Simulation summary

Formula & Space group & Case & Functional & Calculated band gap [eV] \\
\hline
Ge1 Nb1 Si1 Ti1 & Pmm2, #25 & +1% biaxial strain in the (001) plane & DFT-PBEsol & 0.00 \\